Relaxed structures from a DFT study of Cd on Ga's site next to F on N's site in GaN (P63mc)

They can include metastable forms, forms that only their symmetry keeps from distorting, and reference structures, such as a clean host or a free molecule. Many lattices were held, and may come from another functional. Learned potentials proposed many of the starting structures, and made any amorphous part.

A supercell with the defect (1 Cd, 1 F, 35 Ga and 35 N atoms, charge +1), relaxed in r2SCAN:
72
Lattice="-7.9599 2.7574 5.1846 7.9599 -2.7574 5.1846 4.7759 8.2721 5.1846" pbc="T T T"
N 0.009 1.841 1.95
Ga -1.568 0.912 2.577
Ga 1.6 0.933 2.623
N -1.571 0.913 4.532
N 4.776 0.918 4.537
N 3.161 3.643 4.54
N -3.19 3.679 4.542
N -0.011 3.681 4.537
N 6.385 -1.843 4.551
N 1.595 0.931 4.574
Ga 4.81 -0.912 5.166
Ga 3.186 1.832 5.187
Ga 6.348 1.832 5.187
Ga 0.025 1.852 5.185
Ga -1.579 4.618 5.183
Ga 1.589 4.581 5.181
Ga 4.727 4.581 5.189
Ga 3.151 7.335 5.179
Ga -2.973 1.944 5.261
N 4.798 -0.909 7.14
N -3.184 1.832 7.146
N 3.204 1.845 7.123
N 6.367 1.844 7.136
N -0.017 1.851 7.122
N -4.777 4.597 7.136
N -1.597 4.598 7.132
N 1.588 4.591 7.133
N 4.769 4.6 7.137
N 7.96 4.599 7.144
N -0.004 7.332 7.144
N 3.184 7.349 7.138
N 6.384 7.343 7.357
Ga -1.57 0.908 7.794
Ga 4.776 0.934 7.771
Ga 7.962 0.923 7.772
Ga 1.596 0.966 7.754
Ga -3.192 3.695 7.779
Ga -0.004 3.683 7.778
Ga 3.183 3.677 7.775
Ga 6.343 3.679 7.779
Ga 9.565 3.665 7.792
Ga -4.779 6.432 7.78
Ga -1.611 6.431 7.773
Ga 1.604 6.421 7.767
Ga 4.769 6.424 7.812
Ga 7.968 6.429 7.826
N 1.61 1.126 9.647
N -3.357 9.081 9.649
F 0.245 9.052 9.637
N -0.018 3.719 9.728
N 3.207 3.704 9.72
N 6.354 3.681 9.721
N 9.518 3.663 9.731
N 1.604 6.423 9.721
N -1.61 6.451 9.727
N 4.757 6.435 9.763
N 7.979 6.423 9.79
Ga 6.349 7.363 10.338
Ga 0.006 1.879 10.361
Ga 3.186 1.878 10.372
Ga 1.61 4.566 10.366
Ga 4.773 4.603 10.374
Ga 7.948 4.564 10.354
Ga 0.006 7.118 10.444
Ga 3.18 7.353 10.381
Cd -1.705 10.177 10.414
N 1.593 4.597 12.316
N 4.774 4.578 12.31
N 3.165 7.363 12.313
N 6.352 7.363 12.341
Ga 7.965 6.434 12.666
Ga 4.742 6.411 12.942

A supercell with the defect (1 Cd, 1 F, 35 Ga and 35 N atoms, charge +1), relaxed in HSE06:
72
Lattice="-7.9599 2.7574 5.1846 7.9599 -2.7574 5.1846 4.7759 8.2721 5.1846" pbc="T T T"
N 0.008 1.841 1.951
Ga -1.569 0.911 2.577
Ga 1.601 0.933 2.624
N -1.57 0.914 4.534
N 4.776 0.918 4.537
N 3.162 3.643 4.541
N -3.188 3.677 4.543
N -0.011 3.681 4.539
N 6.385 -1.843 4.551
N 1.596 0.932 4.575
Ga 4.812 -0.911 5.162
Ga 3.187 1.832 5.188
Ga 6.348 1.83 5.186
Ga 0.028 1.852 5.185
Ga -1.579 4.619 5.182
Ga 1.589 4.581 5.18
Ga 4.727 4.582 5.188
Ga 3.149 7.333 5.177
Ga -2.965 1.947 5.264
N 4.798 -0.91 7.138
N -3.183 1.833 7.146
N 3.204 1.844 7.125
N 6.367 1.843 7.136
N -0.016 1.851 7.123
N -4.777 4.596 7.136
N -1.597 4.598 7.132
N 1.588 4.591 7.134
N 4.769 4.6 7.137
N 7.96 4.597 7.143
N -0.004 7.333 7.142
N 3.183 7.349 7.139
N 6.382 7.344 7.36
Ga -1.569 0.908 7.793
Ga 4.776 0.932 7.77
Ga 7.962 0.922 7.771
Ga 1.597 0.965 7.756
Ga -3.192 3.696 7.778
Ga -0.004 3.683 7.777
Ga 3.183 3.677 7.774
Ga 6.342 3.678 7.779
Ga 9.566 3.664 7.791
Ga -4.778 6.431 7.78
Ga -1.61 6.431 7.772
Ga 1.603 6.422 7.767
Ga 4.768 6.424 7.813
Ga 7.967 6.43 7.824
N 1.61 1.127 9.648
N -3.358 9.081 9.65
F 0.242 9.057 9.644
N -0.018 3.72 9.728
N 3.207 3.703 9.721
N 6.353 3.682 9.722
N 9.517 3.663 9.73
N -1.608 6.45 9.728
N 1.603 6.423 9.723
N 4.757 6.435 9.764
N 7.979 6.424 9.79
Ga 6.347 7.365 10.334
Ga 0.007 1.881 10.36
Ga 3.186 1.877 10.371
Ga 1.611 4.565 10.365
Ga 4.772 4.603 10.374
Ga 7.947 4.563 10.35
Ga 0.006 7.111 10.446
Ga 3.18 7.353 10.381
Cd -1.721 10.185 10.421
N 1.593 4.596 12.316
N 4.774 4.578 12.311
N 3.166 7.362 12.314
N 6.354 7.362 12.339
Ga 7.965 6.434 12.651
Ga 4.742 6.41 12.942

A supercell with the defect (1 Cd, 1 F, 35 Ga and 35 N atoms, charge +1), relaxed in PBEsol:
72
Lattice="-7.9599 2.7574 5.1846 7.9599 -2.7574 5.1846 4.7759 8.2721 5.1846" pbc="T T T"
N 0.009 1.841 1.95
Ga -1.569 0.912 2.578
Ga 1.601 0.934 2.622
N -1.57 0.913 4.532
N 4.776 0.918 4.537
N 3.162 3.644 4.54
N -3.189 3.681 4.541
N -0.01 3.681 4.538
N 6.385 -1.843 4.551
N 1.595 0.932 4.573
Ga 4.81 -0.912 5.164
Ga 3.187 1.832 5.188
Ga 6.349 1.83 5.188
Ga 0.026 1.852 5.185
Ga -1.579 4.618 5.184
Ga 1.59 4.581 5.181
Ga 4.729 4.581 5.19
Ga 3.15 7.335 5.18
Ga -2.969 1.948 5.264
N 4.799 -0.909 7.138
N -3.182 1.833 7.148
N 3.204 1.845 7.124
N 6.368 1.843 7.136
N -0.016 1.851 7.123
N -4.777 4.597 7.136
N -1.596 4.598 7.132
N 1.588 4.591 7.134
N 4.769 4.6 7.137
N 7.96 4.596 7.145
N -0.004 7.332 7.142
N 3.184 7.349 7.139
N 6.383 7.344 7.355
Ga -1.569 0.908 7.794
Ga 4.777 0.933 7.771
Ga 7.962 0.922 7.772
Ga 1.597 0.965 7.754
Ga -3.191 3.696 7.779
Ga -0.004 3.683 7.778
Ga 3.183 3.677 7.775
Ga 6.343 3.678 7.78
Ga 9.566 3.664 7.792
Ga -4.778 6.432 7.781
Ga -1.61 6.431 7.772
Ga 1.603 6.422 7.767
Ga 4.768 6.424 7.812
Ga 7.969 6.429 7.821
N 1.61 1.124 9.647
N -3.356 9.082 9.65
F 0.242 9.055 9.638
N -0.017 3.717 9.728
N 3.206 3.703 9.72
N 6.353 3.682 9.721
N 9.518 3.663 9.731
N -1.611 6.448 9.726
N 1.604 6.422 9.721
N 4.756 6.435 9.762
N 7.979 6.424 9.786
Ga 6.348 7.364 10.335
Ga 0.006 1.877 10.362
Ga 3.187 1.877 10.373
Ga 1.61 4.565 10.366
Ga 4.772 4.603 10.375
Ga 7.947 4.564 10.352
Ga 0.004 7.113 10.446
Ga 3.179 7.353 10.381
Cd -1.719 10.185 10.42
N 1.593 4.596 12.316
N 4.774 4.578 12.31
N 3.166 7.362 12.314
N 6.351 7.364 12.336
Ga 7.964 6.435 12.661
Ga 4.743 6.411 12.941

A supercell with the defect (1 Cd, 1 F, 35 Ga and 35 N atoms, charge +1), relaxed in RPBE:
72
Lattice="-7.9599 2.7574 5.1846 7.9599 -2.7574 5.1846 4.7759 8.2721 5.1846" pbc="T T T"
N 0.009 1.841 1.95
Ga -1.568 0.911 2.577
Ga 1.601 0.934 2.621
N -1.57 0.912 4.531
N 4.775 0.918 4.536
N 3.161 3.643 4.54
N -3.191 3.681 4.541
N -0.012 3.681 4.536
N 6.386 -1.843 4.552
N 1.595 0.932 4.573
Ga 4.812 -0.911 5.166
Ga 3.187 1.831 5.187
Ga 6.347 1.832 5.187
Ga 0.025 1.852 5.184
Ga -1.58 4.619 5.183
Ga 1.589 4.58 5.181
Ga 4.727 4.582 5.191
Ga 3.152 7.335 5.18
Ga -2.967 1.949 5.265
N 4.8 -0.908 7.141
N -3.185 1.831 7.149
N 3.205 1.844 7.123
N 6.368 1.845 7.136
N -0.018 1.851 7.122
N -4.777 4.597 7.136
N -1.597 4.597 7.132
N 1.588 4.59 7.133
N 4.769 4.6 7.137
N 7.96 4.6 7.146
N -0.004 7.33 7.146
N 3.184 7.349 7.138
N 6.385 7.343 7.358
Ga -1.569 0.908 7.795
Ga 4.777 0.934 7.771
Ga 7.962 0.923 7.771
Ga 1.596 0.965 7.752
Ga -3.192 3.695 7.779
Ga -0.005 3.682 7.778
Ga 3.182 3.676 7.774
Ga 6.343 3.68 7.78
Ga 9.566 3.665 7.793
Ga -4.778 6.433 7.781
Ga -1.611 6.431 7.773
Ga 1.604 6.421 7.767
Ga 4.767 6.424 7.811
Ga 7.969 6.429 7.826
N 1.611 1.126 9.646
N -3.356 9.081 9.649
F 0.247 9.052 9.632
N -0.019 3.719 9.728
N 3.208 3.704 9.719
N 6.352 3.682 9.721
N 9.518 3.663 9.732
N 1.604 6.422 9.72
N -1.614 6.451 9.726
N 4.756 6.436 9.763
N 7.98 6.424 9.793
Ga 6.347 7.364 10.336
Ga 0.007 1.878 10.362
Ga 3.187 1.877 10.374
Ga 1.61 4.565 10.365
Ga 4.773 4.604 10.374
Ga 7.947 4.563 10.355
Ga 0.004 7.111 10.447
Ga 3.178 7.354 10.382
Cd -1.703 10.176 10.414
N 1.593 4.597 12.315
N 4.774 4.578 12.309
N 3.164 7.364 12.314
N 6.349 7.365 12.339
Ga 7.964 6.436 12.658
Ga 4.743 6.411 12.94
